DFT results

| compound | case | method | remark | result |
|---|---|---|---|---|
| atomic N on the Al/Ni-terminated NiAl(110) surface | the most weakly bound atom of an adsorbed layer of 10.0 N atoms/nm² (7 per cell), with the others left on the surface, most stable site | rev-vdW-DF2 | the layer reconstructs the surface, and other reconstructions may be lower; metastable, as a structure with a displaced host atom lies over 1 eV lower | smallest of the three nitrogen vibration frequencies in the rigid-lattice approximation 289 cm^-1; middle of the three vibrational frequencies of N (host atoms fixed) 354 cm^-1; N vibrational frequency (highest of three modes, frozen lattice) 859 cm^-1 |
| interstitial N atom beneath the Mo(111) surface | the most weakly bound atom of an adsorbed layer of 5.8 N atoms/nm² (3 per cell), with the others left on the surface, most stable site up to 2.15 Å deep | rev-vdW-DF2 | - | smallest of the three nitrogen vibration frequencies in the rigid-lattice approximation 420 cm^-1; middle of the three vibrational frequencies of N (host atoms fixed) 518 cm^-1; N vibrational frequency (highest of three modes, frozen lattice) 656 cm^-1 |
| transition state for inward diffusion of N at CoSi(100) with mixed Co/Si termination | the most weakly bound atom of an adsorbed layer of 10.3 N atoms/nm² (8 per cell), with the others left on the surface, between its most stable site on the surface and that up to 2.15 Å deep | rev-vdW-DF2 | a whole plane shifted sideways, so it may depend on the slab's size; the saddle leads to a state with a displaced host atom | N vib. freq. (fixed host, lower of 2 modes ⊥ to path) 485 cm^-1; N vibrational frequency (higher of two transverse modes, frozen lattice) 1023 cm^-1 |
| subsurface interstitial N under the Si-terminated MnP-type RhSi(011) surface | axes b < a < c, the most weakly bound atom of an adsorbed layer of 10.1 N atoms/nm² (8 per cell), with the others left on the surface, most stable site up to 2.15 Å deep | rev-vdW-DF2 | a whole plane shifted sideways, so it may depend on the slab's size; in this small cell a structure with slid planes lies lower | smallest of the three nitrogen vibration frequencies in the rigid-lattice approximation 399 cm^-1; middle of the three vibrational frequencies of N (host atoms fixed) 585 cm^-1; N vibrational frequency (highest of three modes, frozen lattice) 774 cm^-1 |
| excess nitrogen atom in a-Ta₇₅Si₂₅ | in one cell, at the highest saddle of the easiest endless path, with nearby atoms Ta 1.93, Ta 1.95, Ta 2.03, Ta 2.38 Å away | r²SCAN | a learned potential made the glass; no mode is imaginary here, as the unstable one also moves the host | lowest of the three local vibrational mode (LVM) frequencies of N in the frozen host 98 cm^-1; N vibrational frequency (host atoms fixed, middle of three modes) 498 cm^-1; N vibrational frequency (frozen host, highest of three modes) 848 cm^-1 |
| N in-diffusion saddle point at the (110)-oriented W surface | the most weakly bound atom of an adsorbed layer of 10.5 N atoms/nm² (6 per cell), with the others left on the surface, between its most stable site up to 2.15 Å deep and that 2.15 to 4.3 Å deep | rev-vdW-DF2 | - | N vib. freq. (fixed host, lower of 2 modes ⊥ to path) 631 cm^-1; N vibrational frequency (higher of two transverse modes, frozen lattice) 731 cm^-1 |